Task: estimate the r2SCAN+rVV10 result for CsCuPaSe3 [Cmcm].
Answer: electric field gradient V<sub>zz</sub> at Cs 5.58 ×10²¹ V/m², η of the EFG at Cs 0.80, unsigned quadrupole coupling constant (QCC) of Cs 0.463 MHz, position of the highest-frequency peak in the cesium NQR spectrum 0.092 MHz, electric field gradient V<sub>zz</sub> at Cu 0.33 ×10²¹ V/m² and η of the EFG at Cu 0.57

Q: What does r2SCAN shifted to the HSE06 gap give for alpha-Rb<sub>2</sub>C<sub>2</sub>O<sub>4</sub>?
A: The index of refraction for b-polarized light (589 nm) is 1.56, the n at 589 nm along the indicatrix axis 35° from the crystallographic c axis is 1.57 and the refractive index at 589 nm for light polarized at 43° to a is 1.59.

Q: What does r2SCAN+U give for Mn<sub>2</sub>La<sub>2</sub>SrO<sub>7</sub> [I4/mmm, tetragonal]?
A: The stiffness coefficient c<sub>11</sub> is 257 GPa, the stiffness coefficient c<sub>12</sub> is 96.3 GPa, the stiffness coefficient c<sub>13</sub> is 121 GPa, the stiffness coefficient c<sub>33</sub> is 229 GPa, the stiffness coefficient c<sub>44</sub> is 82.4 GPa and the stiffness coefficient c<sub>66</sub> is 79.9 GPa.

Task: estimate the r2SCAN+rVV10 result for Bi<sub>4</sub>Ba<sub>8</sub>O<sub>3</sub> [I4/mmm, tetragonal].
Answer: imaginary part of the dielectric constant due to interband transitions at 0.5 eV 19, imaginary part of the dielectric constant due to interband transitions at 0.75 eV 8.4, imaginary part of the dielectric constant due to interband transitions at 1 eV 1.0, imaginary part of the dielectric constant due to interband transitions at 1.25 eV 0.76, imaginary part of the dielectric constant due to interband transitions at 1.5 eV 0.59 and imaginary part of the dielectric constant due to interband transitions at 2 eV 1.4

Q: What does r2SCAN+U give for ScCuTlF<sub>6</sub> [C2, monoclinic]?
A: The electric field gradient V<sub>zz</sub> at Tl is -5.10 ×10²¹ V/m², the η of the EFG at Tl is 0.63, the electric field gradient V<sub>zz</sub> at Cu is -25.0 ×10²¹ V/m², the η of the EFG at Cu is 0.05, the unsigned quadrupole coupling constant (QCC) of Cu is 133 MHz and the position of the highest-frequency peak in the copper NQR spectrum is 66.5 MHz.

Task: estimate the DFT-r2SCAN result for Ir<sub>2</sub>LuBa<sub>3</sub>O<sub>9</sub> [P6<sub>3</sub>/mmc, hexagonal].
Answer: absolute local spin moment on Ir including SOC 0.12 μB and total spin moment M<sub>spin</sub> with spin–orbit coupling (SOC) 0.67 μB per formula unit

Task: estimate the DFT-r2SCAN result for W<sub>4</sub>ScY [F-43m, cubic].
Answer: electric field gradient V<sub>zz</sub> at Y 0.00 ×10²¹ V/m², electric field gradient V<sub>zz</sub> at Sc 0.00 ×10²¹ V/m², electric field gradient V<sub>zz</sub> at W -22.3 ×10²¹ V/m² and η of the EFG at W 0.00

Task: estimate the DFT-r2SCAN result for InPdTi<sub>2</sub> [P2<sub>1</sub>/m, monoclinic].
Answer: E<sub>form</sub> -0.45 eV/atom